Calculated properties

Q: What does mBEEF give for TlInSn2Bi2 in #8 (remark: doubtful: it includes the strain energy of another functional's geometry)?
A: The enthalpy of formation is 0.11 eV/atom.

Q: What does rev-vdW-DF2 give for ordered SnSe1.25S0.75 in #6 (remark: doubtful: it includes the strain energy of another functional's geometry)?
A: The enthalpy of formation is -0.31 eV/atom.

Task: estimate the RPA@r2SCAN result for monoclinic CoGe in #12.
Answer: enthalpy of formation -0.11 eV/atom

Q: What does LDA give for TiPd6Bi in #123 (remark: doubtful: it includes the strain energy of another functional's geometry)?
A: The enthalpy of formation is -0.44 eV/atom.

Task: estimate the PBEsol result for TiNi2Zn in #123.
Answer: enthalpy of formation -0.37 eV/atom

Task: estimate the LDA result for Mo2SnS6 in #164 (remark: doubtful: it includes the strain energy of another functional's geometry).
Answer: enthalpy of formation -0.61 eV/atom

Task: estimate the HSE06 result for Ag2CdGeSe3Te in #8.
Answer: enthalpy of formation -0.37 eV/atom

Task: estimate the PET-MAD-S 1.6 (machine-learned potential) result for ordered NbSn1.5Ge0.5 in #43.
Answer: enthalpy of formation -0.10 eV/atom

Q: What does WC give for InGa2Al2P5 in #21 (remark: doubtful: it includes the strain energy of another functional's geometry)?
A: The enthalpy of formation is -0.43 eV/atom.

Q: What does PET-OMat-S (machine-learned potential) give for WNi3 in #194?
A: The enthalpy of formation is -0.02 eV/atom.

Task: estimate the PBEsol result for YTe in #194.
Answer: enthalpy of formation -1.41 eV/atom

Task: estimate the r2SCAN+D3(BJ) result for C14H4Se12 in #2.
Answer: enthalpy of formation 0.46 eV/atom